Simulation summary

When OH on Rh(111) with 11.9 preadsorbed F atoms per nm² (slab area 1.01 × 10⁻¹⁴ cm² per cell) is calculated with rev-vdW-DF2 (remark: this method missed its lab check on clean surfaces), the formation energy relative to H₂O(g) and H₂(g) is 0.30 eV and the change in E_ads with respect to the pristine surface (positive = less strongly bound) is 0.32 eV.
We ran RPBE//r2SCAN+rVV10 on the etch step H(g) → H (on the site's neighbour Ge), with the surface's Ge-Ge parted (the first reaction of H• near the Ge-Ge back bond of (*Ge)2GeH2; once the site has reacted with 1 H2) on dimerized Ge(100)-(2×1) with one terminal Ge-H bond per dimer atom (simulation box with 1.28 nm² in-plane area) (remark: not checked against measurements) and found that its energy of reaction (infinitely separated reactants to product) is -0.85 eV.
We ran HSE on HfO₂:Mg,W (3.12 and 3.12 cat%, respectively) in the monoclinic P21/c phase (stress-free, Hf₃₀MgWO₆₄ SQS supercell, one configuration) (remark: not checked against measurements) and found that its calculated energy band gap (counting any defect levels) is 3.77 eV.
When the etch step *RuF3 + *F → RuF4(g) (the Ru is an adatom, and takes F from the terrace) on RuAl(110) with 1.0 F per nm² on its terrace (periodic surface cell, 1.00 nm² in area) is calculated with transition-state theory on r2SCAN+rVV10 (remark: not checked against measurements; a higher saddle may lie on the way; r2SCAN+rVV10's magnetism here may be an artefact; the products lie above the transition state), the lg(k/s⁻¹) for passage over the barrier at 25 °C is -7.6, the lg(k/s⁻¹) for passage over the barrier at 250 °C is 1.3 and the lg(k/s⁻¹) for passage over the barrier at 600 °C is 6.0.